Simulation summary

amorphous phase of In-Ga-Zn-O with 5:1:6 cation stoichiometry, O atom (bonded to 1 In and 3 Zn at 1.95 to 2.30 Å), quenched structure 4, no defects / r2SCAN with semicore states (remark: such values missed their lab check; a learned potential made the glass) / nuclear quadrupole coupling constant C_Q of ¹⁷O -1.15 MHz
splitting of adsorbed SiN into nitrogen and silicon adatoms on the aluminum-terminated (110) face of gamma-phase TiAl / RPBE//rev-vdW-DF2 / transition-state energy relative to the adsorbed reactant 0.33 eV
amorphous phase of In-Ga-Zn-O with 2:3:1 cation stoichiometry, O atom (bonded to 1 In and 2 Ga at 1.85 to 2.14 Å) (the lower in coupling of 2 such), quenched structure 2, no defects / LAK on r2SCAN geometries (remark: such values missed their lab check; a learned potential made the glass) / nuclear quadrupole coupling constant C_Q of ¹⁷O 3.28 MHz
beta-Ga2O3 in C2/m, C on O's site next to F on O's site, charge 0, spin 1/2, on the O site with 3 Ga at a mean 1.91 Å and the O site with 3 Ga at a mean 1.87 Å, about C1 symmetry, nucleus: O with 3 Ga at 1.80 to 1.98 Å, 2.89 Å from the atom with the most spin / HSE06 (remark: this charge is never the stable one) / isotropic hyperfine interaction with the oxygen-17 nucleus -20.1 MHz / uniaxial hyperfine constant b of the oxygen-17 nucleus (A∥ = a + 2b) -5.27 MHz / oxygen-17 quadrupole coupling constant (QCC) 6.78 MHz / EFG asymmetry parameter η 0.10 / integrated spin magnetization in the atom's Voronoi volume 0.037 electrons / s-projected spin magnetization within the atom's PAW sphere 0.002 electrons
gaseous NbI4 / PBE0-D3(BJ) / molecular dipole moment 0.00 D / HOMO energy level -6.05 eV / theoretical HOMO/LUMO gap, ΔEH-L 2.16 eV / zero-point correction 7.1 kJ/mol / standard-state entropy at 298 K 435 J/(mol K) / harmonic frequency of the mode with the highest IR intensity 261 cm^-1
single molybdenum adatom on rhodium (111) subjected to 3% in-plane biaxial compression / RPBE (remark: the same calculation in r2SCAN+rVV10 missed its lab check on metal adatoms) / energy of adsorption from the free atom (negative for stable adsorption) -4.106 eV
the aqueous cleavage of the Ga-O bond of GaF2(H2O)-OGa(OH)2(H2O) (a cluster model of Ga2O3) by HCl, 3 further explicit waters, etchant at 1 mol/L, its parts already together, a path on which the metal first binds the new group / r2SCAN-D4/SMD//B3LYP-D4 (remark: this method missed its lab check; the metal has fewer neighbors than in many solids, so may react far more easily than its film; the metal may hold too few waters; ωB97M-V's barriers on metals are below measured ones; forms with a further bridge, which can be much lower, were left out) / effective activation Gibbs energy at 25 °C (maximum rise above the lowest preceding minimum, reactants included) 36.6 kJ/mol / log10 k (Eyring, per bond, k in s⁻¹, 25 °C, 1 M preassociated etchant) 6.4
the gas-phase reaction AlMe2(OCH2CF3) → AlMe2 + OCH2CF3 / a collision-limit estimate on r2SCAN-D4//PBE0-D3(BJ) (remark: not checked against measurements) / log₁₀ of the upper-bound high-pressure-limit rate coefficient in s⁻¹ at 200 °C -33.5 / log₁₀ of the upper-bound high-pressure-limit rate coefficient in s⁻¹ at 300 °C -24.3 / log₁₀ of the upper-bound high-pressure-limit rate coefficient in s⁻¹ at 400 °C -17.8
elemental silicon, substitutional Au impurity (Au_Si), charge +1, spin 1, about Cs symmetry, nucleus: Si with 3 Si at 2.33 to 2.38 Å and 1 Au at 2.44 Å, 2.44 Å from the atom with the most spin, mean of 2 alike / PBEsol on HSE06 geometries (remark: the ground state is unsure; the isotropic part lacks core polarization) / isotropic part of the ²⁹Si hyperfine tensor -24.0 MHz / anisotropic HF interaction constant b for ²⁹Si (defined by A∥ = a + 2b) -9.80 MHz
amorphous In-Ga-Zn oxide (In:Ga:Zn = 3:1:1), O atom (bonded to 1 In, 1 Ga and 1 Zn; 3.04 Å from the defect) at an O vacancy holding one H (charge +1; as H on metal; the missing O was bonded to 2 In and 2 Zn; nearest metals Zn at 1.8 Å, In at 2.2 Å, Zn at 2.6 Å, In at 3.1 Å and Ga at 3.1 Å) / LAK on r2SCAN geometries (remark: such values missed their lab check; a learned potential made the glass) / nuclear quadrupole coupling constant C_Q of ¹⁷O 4.69 MHz
aqueous [In(C6H6NO6)(H2O)3], capped octahedral, singlet, ligand bound by 1 amine N and 3 carboxyl O; ligand, in any protonation state: nitrilotriacetate / ωB97M-V/SMD//B3LYP-D4 with no outer waters / In partial atomic charge (IAO) 1.54 e / intrinsic atomic orbital charge on the nitrilotriacetate ligand -2.02 e / average intrinsic atomic orbital (IAO) charge per coordinated water molecule 0.16 e / IAO partial charge of the most positively charged hydrogen atom 0.435 e
the gas-phase dissociation GaMeBr → GaBr + CH3 / CCSD(T)//ωB97X-D3(BJ) (remark: not checked against measurements) / dissociation energy at 0 K 0.84 eV
[WO3(O2)]²⁻(aq), roughly trigonal bipyramidal, singlet, ligand bound by 2 O; ligand, in any protonation state: peroxide / B3LYP-D4/C-PCM with no outer waters / zero-point vibrational energy (ZPVE) 34.3 kJ/mol / W coordination number 5
normal Si–Si bond in the vicinity of the Si0.75Ge0.25(001)/SiO2 interface (Si0.75Ge0.25 at the in-plane lattice constant of Si), 1.6 Å into the Si0.75Ge0.25 from interface 1, total charge 0, reaction: Si-Si + HCl → Si-Cl + H-Si / r2SCAN+rVV10 (remark: one path at one site in one model; not checked against measurements) / formation energy of the initial state from the neutral site and gas-phase HCl 0.23 eV / FS energy referenced to the separated reactants, neutral site and gas-phase HCl 0.70 eV
surface reaction CH2_ads → CH_ads + H_ads on single-crystal Ir(211) / RPBE//rev-vdW-DF2 / transition-state energy relative to the adsorbed reactant 0.56 eV
gaseous Zr(OEt)2⁻, doublet, anion of: diethoxozirconium / ωB97X-D3(BJ) / central atom–ligand distance d(Zr–O) 1.981 Å / oxygen–zirconium–oxygen angle 179 deg
surface reaction CH3C(N)CHO* + O* ⟶ CH3C(N)CO* + OH* on the Cu(111) slab / rev-vdW-DF2 (remark: this method missed its lab check) / activation barrier from reactants adsorbed at infinite separation 1.16 eV
layer of B adatoms on the (111) surface of Pt, 1.29 nm² surface supercell / rev-vdW-DF2 (remark: the surface itself rearranges; lies above a mixture of thinner and denser layers in rev-vdW-DF2) / integral formation energy per adsorbate at 4.7 nm⁻², BH3(g)/H2(g) references -1.76 eV
bare, unpassivated (-111) surface of the monoclinic polymorph of HfO2, surface O atom (bonded to 2 Hf, and to Si of the adsorbate; 0.1 Å above the adsorbate-free surface's top heavy atom) beside reacted SiMe3(NHSiMe3) (split into C3H9Si (on O) and C3H10NSi (on Hf)), areal coverage of 0.76 per square nanometer / r2SCAN on r2SCAN+rVV10 geometries (remark: other products may be lower) / initial-state Bader charge of O (no core hole) -1.50 e / Bader charge of O with the core hole (hole charge included) -0.88 e
the gas-phase reaction Sc(Me-amd)Cp2 → Sc(Me-amd)Cp + Cp, Me-amd: N,N'-dimethylacetamidinate / ωB97M-V//PBE0-D3(BJ) (remark: not checked against measurements) / ΔH_rxn at 298 K 403.6 kJ/mol
TaN in P-6m2, Mo migration by the vacancy mechanism, on Ta's site, paired with a vacancy of Ta / optB86b-vdW on r2SCAN geometries (remark: the same calculation in r2SCAN missed its lab check) / extrinsic diffusion activation energy (fixed vacancy concentration) 3.43 eV
bare W(110), MoCl5 adsorbed on a full inhibitor layer of methanesulfonic acid (bound by MeSO3H → CH3SO3* + ½ H2; 6.1 per nm²), 1.48 nm² cell / transition-state theory on optB88-vdW//r2SCAN+rVV10 (remark: not checked against measurements; each molecule is taken to wait as the bound ion; the adsorbed precursor is ionized, so this holds only at about one per cell; with estimated vibrations) / Arrhenius activation energy of molecular desorption at 400 °C 1.73 eV / log10 of the first-order rate constant for molecular desorption in s⁻¹ at 250 °C 0.2 / log10 of the first-order rate constant for molecular desorption in s⁻¹ at 400 °C 3.9 / log10 of the first-order rate constant for molecular desorption in s⁻¹ at 550 °C 6.3
hydrogen interstitial defect in a-In-Ga-O, In/Ga = 1/1, N = 180 atoms, sample 5, EF − E_CBM = 0, with respect to ½H2 / HSE06 (remark: a learned potential made the glass; not checked against measurements) / defect formation energy at the lowest-energy site, q = +1 -1.12 eV / ΔEf(q = -1) at the lowest-energy site, with q = -1 limited to the hydride 0.85 eV
bismuth adatom on free-standing single-layer 1T-ZrS2 / HSE06 (remark: a further charge may be stable; a charge is only barely stable) / highest stable charge state 2 e / lower limit of the stable charge-state range -1 e
second transition state in the aqueous cleavage of the Si-Cl bond of SiCl3-Cl by OH⁻, 3 further explicit waters, etchant at 1 mol/L, associative path; at this point: Si-Cl breaks / B3LYP-D4/C-PCM / silicon–chlorine separation along the bond to the leaving group 2.473 Å / modulus of the imaginary frequency ωi 40 cm^-1
gaseous RuCpMe, name: (cyclopentadienyl)(methyl)ruthenium / r2SCAN-D4//ωB97X-D3(BJ) (remark: not checked against measurements; an electronic state is unsure) / EA_v 0.28 eV
hydroxylated α-cristobalite SiO2(101) (single silanols, 4.9 OH/nm²), C atom (in C4H11NSi; bonded to 2 H and Si) of the adsorbed product of the step O-SiMe2(NMe2)* + H → O-SiMe(NMe2)(CH2)* + H2 (earlier: SiMe2(NMe2)2 binds at O-H and loses NMe2 as HNMe2), areal coverage of 0.61 per square nanometer / HSE06 ΔSCF on r2SCAN+rVV10 geometries (remark: its lab check passed, but had no case like this; the product may have lower forms; less sure, as electrons probably drifted into a level that the hole pulls down; about the mean of a spin-split line) / C 1s core-level binding energy (CLBE, from the surface's pre-adsorption vacuum level, aligned to one measured peak) 290.96 eV
Mo(110)/monoclinic HfO2(010)/Mo(110) with an excess of 5.6 O atoms nm⁻², Hf atom (bonded to 7 O at 2.01 to 2.24 Å; 3.2 Å into the monoclinic HfO2(010) from the electrode's outer plane) in a stack / LAK ΔSCF on r2SCAN geometries (remark: atoms' shifts narrowly missed their lab check; one small model of the interface; the oxide's binding energies are probably too high) / ΔBE (Hf 4f, Fermi-referenced solid minus vacuum-referenced HfF4 gas) -8.52 eV
gas-phase reaction Ta(NH2)5 → Ta(NH2)4 + NH2 / a collision-limit estimate on ωB97M-V//PBE0-D3(BJ) (remark: not checked against measurements) / log₁₀ of the upper-bound high-pressure-limit rate coefficient in s⁻¹ at 200 °C -19.4 / log₁₀ of the upper-bound high-pressure-limit rate coefficient in s⁻¹ at 300 °C -12.8 / log₁₀ of the upper-bound high-pressure-limit rate coefficient in s⁻¹ at 400 °C -8.3
marcasite-type RuP2 in Pnnm / optB88-vdW//rev-vdW-DF2 (remark: on a k-mesh that can miss the band edges) / theoretical VBM–CBM gap 0.54 eV [experimental value: optical gap 1.0 eV (ceramic, 298 K, approximate, sintered, diffuse reflectance)]
the third transition state in the aqueous cleavage of the Si-Ge bond of Si(OH)3-GeH3 (a cluster model of SiGe) by F⁻, 3 further explicit waters, etchant at 1 mol/L, associative path; at this point: H transfer / ωB97M-V/SMD//B3LYP-D4 / IAO partial charge of the central Si 1.96 e / q_IAO(leaving Ge) -0.11 e
gas-phase dissociative electron attachment e⁻ + CuF(dmap) → CuF⁻ + dmap, dmap: 1-dimethylamino-2-propoxo / PBE0-D3(BJ)//ωB97X-D3(BJ) (remark: not checked against measurements) / minimum energy thermochemically required for the reaction at 0 K 2.07 eV